CH3 on Al-terminated D0₂₃-ZrAl3(110) by rev-vdW-DF2 (remark: this method missed its lab check on binding energies) → free energy of adsorption with harmonic vibrational contributions at 200 °C and 10 Pa -1.03 eV, free energy of adsorption with harmonic vibrational contributions at 300 °C and 10 Pa -0.81 eV, free energy of adsorption with harmonic vibrational contributions at 400 °C and 10 Pa -0.59 eV
the gas-phase protolysis Nb(OH)3Cl2 + H2O → Nb(OH)4Cl + HCl by ωB97M-V//ωB97X-D3(BJ) (remark: this method missed its lab check on transition metals' reaction enthalpies) → enthalpy of reaction at 298 K 7.9 kJ/mol, reaction free energy ΔG at 100 °C and 1 bar 11.4 kJ/mol, reaction free energy ΔG at 200 °C and 1 bar 12.1 kJ/mol, reaction free energy ΔG at 300 °C and 1 bar 12.6 kJ/mol, reaction free energy ΔG at 400 °C and 1 bar 12.9 kJ/mol
gaseous BCl(OH), name: chloro(hydroxo)boron by binary-encounter-Bethe (BEB) theory on G0W0 levels//ωB97X-D3(BJ) (remark: not checked against measurements) → electron-impact TICS at 10 eV 0.101 Å², electron-impact TICS at 12 eV 0.282 Å², electron-impact TICS at 15 eV 0.937 Å², electron-impact TICS at 20 eV 2.48 Å², electron-impact TICS at 30 eV 4.73 Å², electron-impact TICS at 50 eV 6.64 Å²
[Sr(NO3)(OH)(H2O)6] dissolved in water, tricapped trigonal prismatic, singlet, ligand bound by 2 O; ligand, in any protonation state: nitrate by ωB97M-V/SMD//B3LYP-D4 with 12 explicit outer waters → Σq_IAO(outer H2O) 0.09 e
3C-carborundum, Rh substituting for Si (Rh_Si), total magnetic moment 1 μB for q = 0 and 2 μB for q = -1 by HISS (remark: such values missed their lab check) → emission FWHM at 0 K for hole capture in charge state -1 0.35 eV
gas-phase pre-insertion complex of SiCl(CH3)3 and GeH2 leading to CH3Si(CH3)2GeH2Cl, total electron spin 0 by PBE0-D3(BJ)//ωB97X-D3(BJ) (remark: not checked against measurements) → ΔH_298 with respect to the isolated reactants -48.6 kJ/mol
the aqueous cleavage of the Si-N bond of Si(NHSiH3)(NH2)2-NH2 (a cluster model of silicon nitride) by H3PO4 with H3O⁺, 3 further explicit waters, etchant at 1 mol/L, its parts already together, an alternative to the lowest path found, associative path by ωB97M-V/C-PCM//B3LYP-D4 (remark: this method missed its lab check; ωB97M-V's Si-N barriers are far below those from measured etch rates) → free energy of activation ΔG_act (25 °C, max. rise from reactants or any prior minimum) 33.9 kJ/mol
HCOOH adsorbed on bare wurtzite ZnO(10-10), coverage 0.75 per nm², reacted: split into CHO2 (on Zn) and H (on O), 1 O-H bond opened by r2SCAN+rVV10 (remark: other products may be lower) → energy change on reactive adsorption of the gas-phase molecule (negative if exothermic) -2.40 eV
monoclinic gallia, pair made of Be substituting for Ga and Ca substituting for Ga (Be_Ga–Ca_Ga), defect charge -1, Ga_4c and Ga_6c sites, C1 point symmetry by RPBE at r2SCAN's lattice → average Be–O bond length over 4 bonds to the defect Be 1.653 Å
Sb_Si at the (114)[1-10] symmetric tilt grain boundary in C11b WSi2, Si substitutional site, 0.7 Å off the boundary plane, 1 solute/0.82 nm² by r2SCAN (remark: not checked against measurements) → solute binding energy relative to a substitutional site in bulk WSi2, negative if bound -0.01 eV
Zr–O bond cleavage in Zr(OH)3-OZr(OH)3 (a cluster model of ZrO2) by HF in aqueous solution, 1 further explicit water, 1 mol/L etchant, metal-first pathway (the new group binds the metal first) by PBE0-D3(BJ)/SMD//B3LYP-D4 (remark: this method missed its lab check; the change with temperature is unreliable; rough, as its top isn't a saddle; the metal has fewer neighbors than in many solids, so may react far more easily than its film; the metal may hold too few waters; ωB97M-V's barriers on metals are below measured ones; forms with a further bridge, which can be much lower, were left out) → log₁₀(k_TST/s⁻¹) per bond (80 °C, [etchant] = 1 M) 5.6
reorganized amorphous SiO2 surface with free OH sites after HCl adsorption to a coverage of 2.8 nm⁻², reaction HCl(g) → HCl(surface, split or whole), surface unit cell of 1.45 nm² by RPBE//r2SCAN+rVV10 (remark: not checked against measurements; a rebuilt layer, which a real surface needn't reach; its edge-sharing tetrahedra may be unusually reactive; one patch of a glass that a learned potential made) → average reaction energy from zero to this coverage -0.88 eV, average reaction energy from 1.4 per nm² to this coverage -0.19 eV
vacant N site near the interface of Si3N4 on both polar faces of GaN, 3.7 Å from the N-face GaN (000-1) interface (interface 2) into the amorphous Si3N4, bonded to 3 Si by HSE06 (remark: one site in one model; includes a wider rearrangement of the stack; not converged with the cell's size; this method missed its lab check) → (+2/+1) charge transition level above the VBM of amorphous Si3N4 0.72 eV, E_CBM(a-Si3N4) − ε(+2/+1) 3.72 eV
single Mg adatom at a triangular-microfacet step edge (B step) on the (111) face of Cu by transition-state theory on PBEsol with r2SCAN+rVV10's prefactor (remark: the same calculation in r2SCAN+rVV10 missed its lab check on barriers; the prefactor is assumed, and may be tenfold off) → Γ_ex per path for step descent at 25 °C 1.1e+07 s⁻¹, Γ_ex per path for step descent at 100 °C 1.3e+08 s⁻¹, Γ_ex per path for step descent at 250 °C 2e+09 s⁻¹, Γ_ex per path for step descent at 400 °C 9.3e+09 s⁻¹
HfO2-on-SiO2 dielectric stack on the (110) surface of silicon, Hf atom (bonded to 6 O at 2.00 to 2.75 Å; 1.9 Å from the defect's centre; 5.1 Å into the amorphous HfO2 from the SiO2/HfO2 interface nearest the channel's upper face) at an O vacancy (charge 0; 4.8 Å into the amorphous HfO2 from the SiO2/HfO2 interface nearest the channel's upper face) in a stack by HSE06 (remark: one small model of the interface) → ground-state Hf partial charge from intrinsic atomic orbitals 1.14 e
monoclinic zirconium oxide (#14), As substituting for O (As_O), O site with Zr coordination number 3 and average bond distance 2.09 Å, supercell moment 0 μB for charge +5, 1 μB for charge +4, metastable atomic arrangement for charge +4 by DD-r2SCAN (remark: it has rearranged away from the named sites; one charge is never the lowest (negative U); such values missed their lab check) → vertical luminescence energy for conduction-band electron capture, initial defect charge +5 1.64 eV, Franck-Condon photoionization energy for electron release from charge +4 3.74 eV
(100) surface of δ-ZnCl2, reaction Zn(OH)* + Cl* + H2O(g) → Zn(OH)2* + HCl(g) at a top Zn atom (originally bonded to 4 Cl), surface unit cell of 1.82 nm² by rev-vdW-DF2//r2SCAN+rVV10 (remark: not checked against measurements; a state may be metastable) → energy of reaction for ligand uptake 0.45 eV
gas-phase reaction Rh(iPr-amd)3 + NH3 → Rh(NH2)(iPr-amd)2 + HiPr-amd, iPr-amd: N,N'-diisopropylacetamidinato by transition-state theory on PBE0-D3(BJ) (remark: not checked against measurements; the saddle lies below the separated products; the barrier from the reactants' complex may be much higher) → common logarithm of the pseudo-unimolecular rate constant in s⁻¹ at 200 °C with the co-reactant at 100 Pa -2.4, common logarithm of the pseudo-unimolecular rate constant in s⁻¹ at 300 °C with the co-reactant at 100 Pa 0.1, common logarithm of the pseudo-unimolecular rate constant in s⁻¹ at 400 °C with the co-reactant at 100 Pa 1.3
one P atom on freestanding h-BN monolayer with a V_B defect having its 3 rim sites occupied by substitutional O, saddle-point configuration for penetration by r2SCAN+rVV10 (remark: bonds of the sheet break open) → harmonic wavenumber ν̃ of the highest-frequency guest mode (rigid membrane) 526 1/cm, 2nd highest harmonic vibrational frequency of the guest (sheet fixed) 423 1/cm, wavenumber of the guest's 3rd highest vibration in the harmonic approximation (sheet immobilized) 223 1/cm
uncovered (111) face of CoSi2 with a terminal silicon–cobalt–silicon trilayer, surface Si atom (bonded to 3 Co and 3 Si, and to C of the adsorbate; level with the adsorbate-free surface's top heavy atom) beside reacted AlMeCl2 (split into AlCl2 (on Co) and CH3 (on Si)), 0.91 nm⁻² coverage by PBEsol ΔSCF on r2SCAN+rVV10 geometries (remark: its lab check passed, but had no case like this; other products may be lower) → Si 2p3/2 BE (vs. E_F, one-point calibration to experiment) 99.15 eV, silicon 2p3/2 core-electron binding energy shift (ΔCEBE) from the same level in the substrate -0.42 eV
diffusion of the B interstitial or interstitialcy along the Σ5 (210)[001] symmetric tilt grain boundary in diamond-cubic Si, q = +1 by HSE06 (remark: not checked against measurements; no finite-size charge correction) → ΔE_m ([001]) 1.00 eV, ΔE_m ([1-20]) 1.11 eV, lowest activation energy for migration along the boundary minus that in the bulk 0.24 eV
molybdenite (molybdenum(IV) sulfide) (#194), pair made of N substituting for S and P substituting for S (N_S–P_S), 2H polytype, at the measured lattice, charge 0, C3v symmetry, local vibrational mode: the 2nd highest of 2 by HSE06 (remark: the structure may be metastable in r2SCAN) → harm. freq. 563 1/cm
the reaction Ir(C2H4)2(Cp)* → Ir(C2H4)(Cp)* + C2H4* on Ir(211) precovered with 7.7 NH per nm², 1.82 nm² cell by optB88-vdW//rev-vdW-DF2 (remark: the same calculation in rev-vdW-DF2 missed its lab check on clean surfaces' barriers; an adsorbate's ring lies on the surface, and has nearly left its metal; the barrier may be too high, as the path starts above the reactants' lowest state; DFT didn't follow the whole path) → activation energy (E_a) relative to the adsorbed reactant state 0.24 eV
bare, unpassivated (110) NiAl, N atom (in a molecule with no bond to the surface; bonded to 2 C and Ta; N-C 1.44 to 1.45 Å, N-Ta 2.04 Å; one of 4 alike) of intact adsorbed Ta(NMe2)5, 1.08 nm⁻² coverage by RPBE ΔSCF on r2SCAN+rVV10 geometries (remark: not checked against measurements; the hole is probably overscreened in this small cell) → core-level N 1s binding-energy shift (relative to N bonded to 2 C and Ta in gaseous Ta(NMe2)5, a mean over 4 such atoms, after adding the adsorbate-free surface's work function) -0.47 eV